First-principles data

When ordered Hf0.5Ti0.5Se2 (P2/m) is calculated with HSE06 + spin-orbit coupling, the ni at 300 K is 6.8e+16 cm⁻³, the ni at 600 K is 3.6e+18 cm⁻³ and the ni at 900 K is 2e+19 cm⁻³.